First-principles data

- Ni4ZnAl(100) slab (space group C2/m, monoclinic), 7.6 Å film: PET-OMat-S (machine-learned potential) E_surf 2.0 J/m^2
- Sr2Ga3Al5 (space group C222, orthorhombic), Zn incorporated on the Al sublattice (site 2 of 4), 1 in 15: GGA-PBEsol average DOS within approximately ±0.4 eV of the Fermi level 0.263 states/eV per atom
- Y6As2PTe3 (space group P-1, triclinic), Se incorporated on the Te sublattice (site 2 of 2), 1 in 9: r²SCAN average DOS within approximately ±0.4 eV of the Fermi level 0.337 states/eV per atom
- Fe2Mo (space group P63/mmc), (10-10) surface, 12.0 Å film: GGA-PBEsol magnetic moment per atom 0.5 μ_B/atom